{"formula": "bare Mo(110)", "case": "surface Mo atom (bonded to 10 Mo, and to 2 C and Ni of the adsorbate; 0.1 Å above the adsorbate-free surface's top heavy atom; one of 2 alike) beside reacted NiCp2 (split into C10H9Ni (on Mo) and H (on Mo)), coverage 0.89 per nm²", "xc": "RPBE ΔSCF on r2SCAN+rVV10 geometries", "remark": "its lab check passed, but had no case like this; other products may be lower", "E_B(Mo 3d5/2) (E_F = 0, calibrated to one experimental line) [eV]": 227.69, "Mo 3d5/2 binding energy shift relative to the substrate peak [eV]": -0.20}